Calculated properties

Compound & Symmetry & Case & Functional & Remark & N↑ − N↓ in the atom's Voronoi cell [electrons] \\
\hline
diamond cubic Si & Fd-3m & W interstitial (W_i), charge +1, spin 1/2, about C3v symmetry, nucleus: W with 10 Si at 2.43 to 2.79 Å, part of the defect and with the most spin & r2SCAN on HSE06 geometries & sensitive to the k-mesh & 0.290 \\